Simulation summary

* amorphous InGaZnO4 quenched at 3 K/ps, O atom (bonded to 1 In, 1 Ga and 1 Zn; 3.63 Å from the defect) at interstitial H (charge -1; as H on metal; nearest metals Ga at 1.7 Å, Zn at 1.8 Å, Ga at 2.5 Å, In at 2.9 Å and In at 3.2 Å): HSE06 on r²SCAN geometries (remark: such values missed their lab check; a learned potential made the glass; usually not the lowest form at this charge) ¹⁷O C_Q -5.10 MHz